DFT results

At the SevenNet-l3i5 (machine-learned potential) level, Ta4AuIn3 (P4/mmm) shows a bulk modulus K of 158 GPa.
According to DFT-PBEsol, Zn2Sc6O (Fm-3m) has a bulk modulus K of 82 GPa.